| Formula | Space group | Case | Theory | Remark | Result |
|---|---|---|---|---|---|
| titanium nitride | - | Li dopant on a Ti site, substitution level 1/16 | DFT (r2SCAN) | - | a 4.222 Å; average nearest-neighbor distance at the 6-coordinate dopant site 2.131 Å; ΔV_atom/V_atom -0.744 % |
| Sc3HfC2Sb2 | P3m1 | (11-20) surface, 6.7 Å film | PET-OMat-S (machine-learned potential) | - | surface energy σ 1.32 J/m² |
| La4AgAl | P4/mmm | - | r²SCAN+SOC | - | volume 30.3 Å3/atom |
| PbVAsO6 | P312 | - | SevenNet-0 (machine-learned potential) | - | elastic stiffness constant C44 29.15 GPa; νH 0.340; vL (polycrystal) 4.900 km/s; polycrystalline transverse sound velocity 2.415 km/s; Debye temperature (elastic) 339.8 K |
| Mg4In3Ga(110) slab | P4/mmm | film thickness 6.8 Å | DFT-PBEsol | - | N(E) within ~0.2 eV of EF 0.519 states/eV per atom |
| Ti2NbGe6 | - | (001)-cut slab, ~14 Å thick ({0001} of the parent hexagonal lattice) | optB88-vdW | - | N(E) within ~0.2 eV of EF 0.713 states/eV per atom |
| TaNbRu4Co2 | Pmm2 | Pb dopant on a Ta site, substitution level 1/4 | hybrid DFT (HSE06) | - | N(E) within ~0.4 eV of EF 0.720 states/eV per atom |
| In4AsSb3 | P-1 | neutral In-on-Sb antisite defect (site 2 of 2), 32-atom supercell, elemental reference states | SCAN+rVV10 | doubtful: it includes the strain energy of another functional's geometry | E_form -0.09 eV |
| V4Pt | R-3m | - | MEAM (force field) | - | frequency of the lowest Γ-point optical mode (negative values denote imaginary frequencies) 154.0 cm⁻¹ |
| LiMgInO3(010) slab | Imm2 | film thickness 6.4 Å | SCAN | - | IP 5.61 eV |
| MgZn5SSe5 | Pm | - | hybrid DFT (HSE06) | - | calculated largest gap near EF 2.554 eV; calculated gap between the highest occupied and lowest unoccupied levels 2.554 eV |
| trirutile-type lithium hexafluorogermanate(101) slab | - | film thickness 8.1 Å | N12 | - | electron affinity 2.47 eV |
| Ba5As2 | C2/c | Sr substituting for Ba (4-fold site), 5% Sr | vdW-DF3-opt2 | - | N(E) within ~0.4 eV of EF 0.959 states/eV per atom |
| Ti4NbCN4 | R3m | neutral N monovacancy (site 4 of 4), cell size N_atoms = 40 | DFT-PBEsol | - | N(E) within ~0.4 eV of EF 0.391 states/eV per atom |
| Ti2FePtSb2(110) slab | I-42d | film thickness 6.4 Å | DFT-PBEsol | - | IP 4.43 eV |
| HfPt2S2Se4 | C2/m | freestanding sheet, 2 ML | GLLB-SC | doubtful: the cells may differ in a second way, such as a distortion that only some of them made, so their differences needn't come from the stated change | calculated direct band gap 1.755 eV |
| MgVRu2 | P4/mmm | (110) surface, 4.2 Å film | DFT-PBEsol | - | N(E) within ~0.2 eV of EF 1.110 states/eV per atom |
| Ca3Cu8Ga3 | P-1 | Hf dopant on a Ca site (15-fold site), substitution level 1/6 | DFT (r2SCAN) | - | a 4.158 Å; length of lattice vector b 7.822 Å; c-axis lattice parameter 7.880 Å; average nearest-neighbor distance at the 15-coordinate dopant site 2.957 Å; ΔV_atom/V_atom -2.512 % |
| MgCu2GeTe4 | I-42m | Pd dopant on a Cu site, substitution level 1/8 | hybrid DFT (HSE06) | - | calculated largest gap near EF 0.555 eV; calculated gap between the highest occupied and lowest unoccupied levels 0.000 eV |
| TiTaMo2 | P4/mmm | Sc dopant on a Ta site, substitution level 1/8 | DFT-PBEsol | - | N(E) within ~0.4 eV of EF 1.232 states/eV per atom |
| Tc2P3 | C2/m | (100) surface, 15.3 Å film | DFT-PBEsol | - | workfunction 5.11 eV |
| Sr3RhIn3Sn2(10-10) slab | P-62m | film thickness 13.3 Å | hybrid DFT (HSE06) | - | N(E) within ~0.2 eV of EF 0.528 states/eV per atom |
| Ti5RhPd4 | P4/mmm | Hf dopant on a Ti site (site 3 of 3), substitution level 1/20 | r²SCAN-L | - | N(E) within ~0.4 eV of EF 1.210 states/eV per atom |
| K3Sb2 | C2/c | - | r²SCAN+rVV10 | - | volume 38.3 Å3/atom |